Simulation summary

Crystal, Symmetry, System, Method, Remark, Result
InGaZnO4 quenched into the amorphous state at 3 K ps⁻¹, -, "Ga atom (with a share of the trapped electrons; neighbours O at 1.82, 1.84 and 1.86 Å; nearest metal Ga at 2.37 Å; 1.73 Å from the defect) at an O vacancy (charge 0; the missing O was bonded to 3 Ga; nearest metals Ga at 1.7 Å, Ga at 1.9 Å, Ga at 2.4 Å, Ga at 2.8 Å and Zn at 3.3 Å)", r²SCAN ΔSCF, not checked against measurements; a learned potential made the glass, XPS chemical shift ΔE_b of the Ga 2p level relative to its mean in the defect-free film -0.52 eV
monoclinic Ga2O3, -, "Se-on-O substitution (Se(O)), charge 0, on the O site with 3 Ga at 1.84 to 1.94 Å, atom: Ga with 3 O at 1.82 to 1.85 Å and 1 Se at 2.27 Å, 2.3 Å from the defect", PBEsol ΔSCF on r²SCAN geometries, "such values missed their lab check, which had only other elements", Ga 2p XPS chemical shift vs. the equivalent site in the defect-free crystal 0.07 eV; ΔE_B(Ga 2p) relative to the perfect-crystal Ga site average 0.13 eV
amorphous gallium-zinc oxide (5:1 Ga:Zn), -, nearest metal to an H on metal at an O vacancy holding one H (charge +1), LAK ΔSCF on r²SCAN geometries, "not checked against measurements; a learned potential made the glass; without the cell's charged background, about 0.2 eV higher per unit of positive charge; some sites include a lasting rearrangement of the glass", "average Ga 2p chemical shift at 6 gallium sites from the mean gallium binding energy in the defect-free film 0.09 eV; minimum Ga 2p core-level shift (CLS) across 6 Ga sites, referenced to the mean Ga binding energy in the defect-free film -0.14 eV; highest Ga 2p core-level shift among 6 Ga sites, relative to the mean Ga 2p binding energy of the defect-free film 0.32 eV"
wurtzite GaN, P63mc, "vacancy of N next to interstitial H, charge 0, atom: Ga with 1 H at 1.67 Å and 3 N at 1.92 to 1.93 Å, 1.7 Å from the defect", r²SCAN ΔSCF, "such values missed their lab check, which had only other elements", Ga 2p core-level binding energy shift from the defect-free crystal 0.32 eV; initial-state contribution to the Ga 2p core-level shift relative to the perfect crystal 0.52 eV; final-state relaxation contribution to the Ga 2p BE shift from the perfect-lattice value -0.20 eV
non-crystalline In–Ga–Zn oxide with [In]:[Ga]:[Zn] = 2:2:1, -, metal atom (of those within 4 Å) whose 1s level changes most at interstitial H (charge +1), LAK ΔSCF on r²SCAN geometries, "not checked against measurements; a learned potential made the glass; without the cell's charged background, about 0.2 eV higher per unit of positive charge; some sites include a lasting rearrangement of the glass", "average Ga 2p chemical shift at 11 gallium sites from the mean gallium binding energy in the defect-free film 0.40 eV; minimum Ga 2p core-level shift (CLS) across 11 Ga sites, referenced to the mean Ga binding energy in the defect-free film -0.10 eV; highest Ga 2p core-level shift among 11 Ga sites, relative to the mean Ga 2p binding energy of the defect-free film 0.97 eV; Ga 2p XPS binding-energy shift from the element's average in the defect-free film (mean over the 8 sites 4-fold coordinated by O) 0.38 eV; Ga 2p XPS binding-energy shift from the element's average in the defect-free film (mean over the 3 sites 5-fold coordinated by O) 0.46 eV; average In 3d chemical shift at 11 indium sites from the mean indium binding energy in the defect-free film 0.24 eV"
non-crystalline In–Ga–Zn oxide with [In]:[Ga]:[Zn] = 1:3:2, -, "Ga atom (neighbours O at 1.83, 1.84 and 1.84 Å; H at 1.57 Å; nearest metal Ga at 3.07 Å; 1.57 Å from the defect) at an O vacancy holding two H (charge +2; as one H on metal and a hydroxyl; the missing O was bonded to 2 Ga and 1 Zn; nearest metals Ga at 1.7 Å, Zn at 1.9 Å, Ga at 2.5 Å, Ga at 3.1 Å and In at 3.5 Å)", LAK ΔSCF on r²SCAN geometries, "not checked against measurements; a learned potential made the glass; without the cell's charged background, about 0.2 eV higher per unit of positive charge", XPS chemical shift ΔE_b of the Ga 2p level relative to its mean in the defect-free film -0.20 eV
non-crystalline In–Ga–Zn oxide with [In]:[Ga]:[Zn] = 4:2:3, -, "Ga atom (neighbours O at 1.81, 1.87 and 1.93 Å; H at 1.56 Å; nearest metal Zn at 2.87 Å; 1.56 Å from the defect) at an O vacancy holding one H (charge +1; as H on metal; the missing O was bonded to 1 In, 1 Ga and 1 Zn; nearest metals Ga at 1.9 Å, Zn at 2.3 Å, In at 2.6 Å, Zn at 3.0 Å and In at 3.5 Å)", HSE06 ΔSCF on r²SCAN geometries, "not checked against measurements; a learned potential made the glass; without the cell's charged background, about 0.2 eV higher per unit of positive charge", XPS chemical shift ΔE_b of the Ga 2p level relative to its mean in the defect-free film 0.18 eV
zinc-blende GaAs, F-43m, "vacancy of Ga, charge -3, atom: Ga with 4 As at 2.42 to 2.49 Å, 3.9 Å from the defect", r²SCAN ΔSCF, "such values missed their lab check, which had only other elements; one k-point can split like atoms by about 0.3 eV", Ga 2p core-level binding energy shift from the defect-free crystal -0.83 eV; initial-state contribution to the Ga 2p core-level shift relative to the perfect crystal -0.82 eV; final-state relaxation contribution to the Ga 2p BE shift from the perfect-lattice value -0.01 eV
amorphous indium-gallium oxide (3:1 In:Ga), -, "Ga atom (neighbours O at 1.80, 1.85 and 1.88 Å; H at 1.58 Å; nearest metal In at 2.99 Å; 1.58 Å from the defect) at an O vacancy holding one H (charge -1; as H on metal; the missing O was bonded to 1 In and 2 Ga; nearest metals Ga at 1.8 Å, In at 2.0 Å, Ga at 2.7 Å, Ga at 3.0 Å and Ga at 3.5 Å)", r²SCAN ΔSCF, "not checked against measurements; a learned potential made the glass; it may ionize in a larger cell; metals trap two of the electrons, and in HSE06 such forms are almost never as stable as charge +1; without the cell's charged background, about 0.2 eV higher per unit of positive charge", XPS chemical shift ΔE_b of the Ga 2p level relative to its mean in the defect-free film -0.23 eV
non-crystalline In–Ga–Zn oxide with [In]:[Ga]:[Zn] = 2:3:1, -, "Ga atom (neighbours O at 1.83, 1.85, 1.86 and 1.90 Å; nearest metal Ga at 2.97 Å), defect-free, quenched sample 1", r²SCAN ΔSCF, not checked against measurements; a learned potential made the glass, XPS chemical shift ΔE_b of the Ga 2p level relative to its mean in the defect-free film 0.26 eV
amorphous In-Ga-Zn oxide (In:Ga:Zn = 4:1:1), -, "Ga atom (neighbours O at 1.88, 1.91, 1.92 and 1.99 Å; H at 1.72 Å; nearest metal In at 3.05 Å; 1.72 Å from the defect) at an O vacancy holding two H (charge 0; as two H on metals; the missing O was bonded to 2 In, 1 Ga and 1 Zn; nearest metals Ga at 2.0 Å, In at 2.4 Å, Zn at 2.4 Å, In at 2.5 Å and In at 3.2 Å)", HSE06 ΔSCF on r²SCAN geometries, not checked against measurements; a learned potential made the glass, XPS chemical shift ΔE_b of the Ga 2p level relative to its mean in the defect-free film -0.14 eV